crystal & space group & theory & result \\
\hline
Y3GaN & Cmcm & DFT-r2SCAN & resistivity times mean free path along worst axis 160 ×10⁻¹⁶ Ω m² \\
FeB-type LaSi & Pnma & DFT-r2SCAN & resistivity times mean free path along worst axis 36.5 ×10⁻¹⁶ Ω m² \\
tetragonal BaNaH & P4/nmm & r2SCAN+rVV10 & resistivity times mean free path along worst axis 74.9 ×10⁻¹⁶ Ω m² \\
tetragonal Fe5USi3 & P4/mmm & DFT-r2SCAN & resistivity times mean free path along worst axis 14.1 ×10⁻¹⁶ Ω m²; spin polarisation of current 58 % \\
Ca3Al & Pnma & DFT-r2SCAN & resistivity times mean free path along worst axis 210 ×10⁻¹⁶ Ω m² \\
Lu2Co7 & R-3m & DFT-r2SCAN & resistivity times mean free path along worst axis 16.8 ×10⁻¹⁶ Ω m²; spin polarisation of current 56 % \\
Sr8Ag2Si & Cm & DFT-r2SCAN & resistivity times mean free path along worst axis 213 ×10⁻¹⁶ Ω m² \\
monoclinic Au2IrBa8 & C2/m & r2SCAN+rVV10 & resistivity times mean free path along worst axis 50.5 ×10⁻¹⁶ Ω m²; spin polarisation of current -7 % \\